With RPBE//r²SCAN+rVV10, we obtain for the etch step (*O)Si(CH3)3 + HF(g) + HF(g) → *OH + HF(g) + SiF(CH3)3(g) (HF breaking the last Si-O back bond, with a second HF as the proton's relay) on trimethylsilylated α-cristobalite SiO2(101) with 2.4 OSiMe3 and 2.4 OH per nm² (1.63 nm² supercell) (remark: not checked against measurements) a total binding energy of the two co-adsorbed molecules before reaction (negative if bound) of -0.38 eV, a reaction energy at infinite separation of both reactants and products of -1.60 eV, an energy change from the separated reactants to the products as adsorbed, desorption not included of -1.55 eV and an E_des of both gaseous products of -0.05 eV.
With r²SCAN ΔSCF, we obtain for an In atom (neighbours O at 2.10, 2.15, 2.18, 2.26 and 2.30 Å; H at 1.86 Å; nearest metal Ga at 3.00 Å; 1.86 Å from the defect) at interstitial H (charge -1; as H on metal; nearest metals In at 1.9 Å, In at 2.1 Å, Ga at 3.1 Å, Ga at 3.1 Å and Zn at 3.4 Å) in a-InGaZnO4 at a low density of 5.24 g/cm³ (remark: not checked against measurements; a learned potential made the glass; usually not the lowest form at this charge; without the cell's charged background, about 0.2 eV higher per unit of positive charge) an In 3d core-level binding energy shift relative to the In average in the defect-free film of -0.59 eV.